{"compound": "CoNi2Si6", "space_group": "Immm, #71", "system": "biaxial ε∥ = +1.5%, (001) plane", "method": "r2SCAN+rVV10", "remark": "doubtful: it includes the strain energy of another functional's geometry", "ΔE vs. the undeformed cell [meV atom⁻¹]": 7.778}
{"compound": "ordered LiGa0.5Al0.5O2", "space_group": "C2/m, #12", "system": "biaxial ε∥ = +2%, (001) plane", "method": "DFT (PBEsol)", "ΔE vs. the undeformed cell [meV atom⁻¹]": 5.262, "mean in-plane normal stress in the tension-positive convention [GPa]": 4.715}
{"compound": "ordered Ba0.5Sr0.5ZrO3", "space_group": "Pmm2, #25", "system": "uniaxial strain ε = -1.5% along [001]", "method": "rigid-ion Morse (force field)", "remark": "doubtful", "ΔE vs. the undeformed cell [meV atom⁻¹]": 3.958, "longitudinal stress in uniaxial tension (+) or compression (−) [GPa]": -5.947}
{"compound": "ordered Si0.5Ge0.25Sn0.25", "space_group": "P3m1, #156", "system": "biaxial ε∥ = +1.5%, (0001) plane", "method": "PET-OMAD-S (machine-learned potential)", "ΔE vs. the undeformed cell [meV atom⁻¹]": 4.488, "mean in-plane normal stress in the tension-positive convention [GPa]": 1.982}
{"compound": "ordered Zr0.25Ti0.75O2", "space_group": "Cm, #8", "system": "biaxial ε∥ = -1.5%, (010) plane", "method": "rigid-ion Morse (force field)", "ΔE vs. the undeformed cell [meV atom⁻¹]": 6.526, "mean in-plane normal stress in the tension-positive convention [GPa]": -5.943}
{"compound": "HfC", "space_group": "P63mc", "system": "-1.5% biaxial strain in the (0001) plane, other dimensions held", "method": "DFT (PBE)", "ΔE vs. the undeformed cell [meV atom⁻¹]": 9.068, "mean in-plane normal stress in the tension-positive convention [GPa]": -6.275}
{"compound": "ordered TiSi0.75Ge0.25", "space_group": "P2/m, #10", "system": "+2% (100) biaxial strain, out-of-plane dimension fixed", "method": "PET-OMAD-S (machine-learned potential)", "ΔE vs. the undeformed cell [meV atom⁻¹]": 11.60, "mean in-plane normal stress in the tension-positive convention [GPa]": 6.259}
{"compound": "LiCaMg2", "space_group": "P4/mmm, #123", "system": "biaxial ε∥ = +2.4%, (001) plane", "method": "SCAN", "remark": "doubtful", "ΔE vs. the undeformed cell [meV atom⁻¹]": 4.112}